transition-state theory on rev-vdW-DF2//r2SCAN+rVV10 (no better than guessing on published processes) gives the initial uptake of HfCl4 after the inhibitor pentanenitrile (100 Pa; a full layer wherever it stays) on bare W(110) vs. a-SiO2 (4.1 OH/nm²) (precursor at 10 Pa) (remark: this method missed its lab check on sticking probabilities; first steps on ideal surfaces, not a film's selectivity; one patch of a glass that a learned potential made; the limits are for a further step that takes 1 s or no time; the slab has a lower form; this approach missed its lab check on selectivity; uptake on W(110) is rough) a lower limit of log10 r_uptake(W(110)) − log10 r_uptake(SiO2) at 150 °C of -9.9, a lower limit of log10 r_uptake(W(110)) − log10 r_uptake(SiO2) at 250 °C of -11.1, a lower limit of log10 r_uptake(W(110)) − log10 r_uptake(SiO2) at 350 °C of -11.5, an upper limit of log10(R_W(110)/R_SiO2) for uptake at 150 °C of -4.9, an upper limit of log10(R_W(110)/R_SiO2) for uptake at 250 °C of -4.6 and an upper limit of log10(R_W(110)/R_SiO2) for uptake at 350 °C of -4.1.